DFT results

Mn3As2O8 (P-1, #2) by MACE-MPA-0 (machine-learned potential) (remark: not the ground state) -> lowest optical phonon at the zone centre (negative if imaginary) -64.84 cm⁻¹
LiLu2NbO6 (P2_1/c, #14) by SevenNet-0 (machine-learned potential) -> lowest optical phonon at the zone centre (negative if imaginary) -59.21 cm⁻¹
TiNbO4 (C2/m) by SevenNet-0 (machine-learned potential) -> lowest optical phonon at the zone centre (negative if imaginary) 76.08 cm⁻¹
C4H4GaI3N2 (P-1) by rVV10 -> lowest optical phonon at the zone centre (negative if imaginary) 19.87 cm⁻¹
ZrNb4Co (P4/mmm, #123) by SevenNet-l3i5 (machine-learned potential) -> lowest optical phonon at the zone centre (negative if imaginary) 52.05 cm⁻¹
C15 ScNi2, 10 GPa by PBEsol -> lowest optical phonon at the zone centre (negative if imaginary) 115.3 cm⁻¹
AuCuZn2 (Pmmn, #59) by r2SCAN -> lowest optical phonon at the zone centre (negative if imaginary) 59.24 cm⁻¹
C10H10Cl4N2Pt (C2/m), at 1.5 GPa by r2SCAN+D3(BJ) -> lowest optical phonon at the zone centre (negative if imaginary) 57.73 cm⁻¹
LiZrRhSi (F-43m, #216) by MACE-MPA-0+D3(BJ) (machine-learned potential) -> lowest optical phonon at the zone centre (negative if imaginary) 183.9 cm⁻¹
Sn6Se5 (C2/m, #12) by MACE-MPA-0 (machine-learned potential) -> lowest optical phonon at the zone centre (negative if imaginary) 27.61 cm⁻¹
ScGaInBN4 (Pm, #6) by PET-OMat-S (machine-learned potential) -> lowest optical phonon at the zone centre (negative if imaginary) -473.7 cm⁻¹
C4H6Cl10Si4 (P-1, #2) by PET-OMAD-S+D3(BJ) (machine-learned potential) -> lowest optical phonon at the zone centre (negative if imaginary) 50.49 cm⁻¹